Task: estimate the PBEsol on HSE06 geometries result for the Co-Al pair (Co_i–Al_Si) in diamond cubic elemental silicon [Fd-3m, #227] (charge 0, spin 1, about C3v symmetry, nucleus: Si with 4 Si at 2.35 to 2.36 Å, 4.48 Å from the atom with the most spin, mean of 6 alike).
Answer: Voronoi spin population of the atom 0.017 electrons

Task: estimate the PBEsol on HSE06 geometries result for O on C's site next to a vacancy of Si in 4H-SiC [P63mc] (4H polytype, charge +1, spin 3/2, on the hexagonal site of C and the quasi-cubic site of Si, about Cs symmetry, nucleus: Si with 4 C at 1.85 to 1.89 Å, 1.85 Å from the atom with the most spin, mean of 4 alike) (remark: a state with opposed spins is lower; not HSE06's ground state).
Answer: Voronoi spin population of the atom 0.017 electrons

Task: estimate the PBEsol on HSE06 geometries result for Cr at the Hf position in m-hafnium(IV) oxide (charge -2, spin 2, about C1 symmetry, nucleus: Hf with 7 O at 2.04 to 2.28 Å, 3.48 Å from the atom with the most spin, mean of 2 alike).
Answer: Voronoi spin population of the atom 0.008 electrons